Simulation summary

| crystal | symmetry | functional | result | observed |
|---|---|---|---|---|
| tetragonal Ra<sub>3</sub>In<sub>2</sub>O<sub>5</sub>Cl<sub>2</sub> | I4/mmm, #139 | r²SCAN shifted to the HSE06 gap | ordinary-ray index of refraction at a wavelength of 589 nm 2.01; n<sub>c</sub>(589 nm) 1.96 | - |
| monoclinic CsPuF<sub>5</sub> | C2/c, #15 | r²SCAN shifted to the HSE06 gap | n(589 nm) at 10° from c 1.38; b-axis refractive index at 589 nm 1.42; refractive index at 589 nm nearly normal to the bc plane 1.43 | - |
| CeNCl | R-3m | r²SCAN+rVV10 shifted to the HSE06 gap | ordinary-ray index of refraction at a wavelength of 589 nm 3.04; n<sub>c</sub>(589 nm) 2.84 | - |
| monoclinic C<sub>4</sub>H<sub>6</sub>CuO<sub>6</sub> | P2<sub>1</sub>/c, #14 | r²SCAN+rVV10 shifted to the HSE06 gap | n(589 nm) at 23° from c 1.50; refractive index for 589 nm light polarised at an angle of 41° to the a-axis 1.62; b-axis refractive index at 589 nm 1.72 | - |
| tetragonal Cs<sub>2</sub>Rb<sub>3</sub>Br<sub>3</sub>F<sub>2</sub> | I4/mmm, #139 | r²SCAN+rVV10 shifted to the HSE06 gap | ordinary-ray index of refraction at a wavelength of 589 nm 1.59; n<sub>c</sub>(589 nm) 1.58 | - |
| tetragonal barium tantalum oxynitride (BaTaO<sub>2</sub>N) | P4/mmm, #123 | r²SCAN shifted to the HSE06 gap | ordinary-ray index of refraction at a wavelength of 589 nm 2.57; n<sub>c</sub>(589 nm) 4.10 | - |
| rhombohedral TiP<sub>2</sub>Se<sub>6</sub> | R3, #146 | r²SCAN+rVV10 shifted to the HSE06 gap | ordinary-ray index of refraction at a wavelength of 589 nm 4.22; n<sub>c</sub>(589 nm) 3.53 | - |
| LiFePO4 | Cmcm | r²SCAN+U shifted to the HSE06 gap | a-axis refractive index at 589 nm 1.73; b-axis refractive index at 589 nm 1.75; n<sub>c</sub>(589 nm) 1.74 | LiFePO4 (triphylite, Pnma): refractive index = 1.695 (at 589 nm, middle principal value), refractive index = 1.7 (at 589 nm, greatest principal value) |
| rhombohedral Rb<sub>3</sub>CeSm<sub>3</sub>Se<sub>8</sub> | R-3m, #166 | r²SCAN+rVV10 shifted to the HSE06 gap | ordinary-ray index of refraction at a wavelength of 589 nm 2.64; n<sub>c</sub>(589 nm) 2.26 | - |
| tetragonal Sr<sub>2</sub>MnMoO<sub>6</sub> | I4/m, #87 | r²SCAN+U shifted to the HSE06 gap | ordinary-ray index of refraction at a wavelength of 589 nm 2.69; n<sub>c</sub>(589 nm) 2.46 | - |
| trigonal CsBiSnBr<sub>6</sub> | P312, #149 | r²SCAN shifted to the HSE06 gap + spin-orbit coupling | ordinary-ray index of refraction at a wavelength of 589 nm 2.20; n<sub>c</sub>(589 nm) 2.17 | - |
| RbMnSeCl6 | P1 | r²SCAN+U+rVV10 shifted to the HSE06 gap | n(589 nm) at 43° from c 1.50; refractive index for 589 nm light polarised at an angle of 35° to the a-axis 2.03; n (λ = 589 nm, E at 32° to b) 2.15 | - |
| rhombohedral Na<sub>3</sub>Cr<sub>3</sub>SnO<sub>8</sub> | R-3m, #166 | r²SCAN+U shifted to the HSE06 gap | ordinary-ray index of refraction at a wavelength of 589 nm 1.98; n<sub>c</sub>(589 nm) 1.81 | - |
| tetragonal Ra<sub>2</sub>UTiO<sub>6</sub> | I4/mmm, #139 | r²SCAN+U shifted to the HSE06 gap | ordinary-ray index of refraction at a wavelength of 589 nm 2.35; n<sub>c</sub>(589 nm) 2.16 | - |
| monoclinic Ga<sub>2</sub>TiO<sub>5</sub> | P2<sub>1</sub>, #4 | r²SCAN shifted to the HSE06 gap | n<sub>c</sub>(589 nm) 2.03; b-axis refractive index at 589 nm 2.03; refractive index along a* (λ = 589 nm) 2.06 | - |
| monoclinic RbLiHgBr<sub>4</sub> | P2<sub>1</sub>/m, #11 | r²SCAN+rVV10 shifted to the HSE06 gap | n(589 nm) at 24° from c 1.85; b-axis refractive index at 589 nm 1.95; refractive index for 589 nm light polarised at an angle of 37° to the a-axis 2.04 | - |